First-principles data

1. In2Al3P2As3 (space group R3m): DFT (LDA) V/N 23.3 Å^3/atom
2. IrCu (space group P4/mmm, tetragonal): DFT (PBEsol) V/N 12.9 Å^3/atom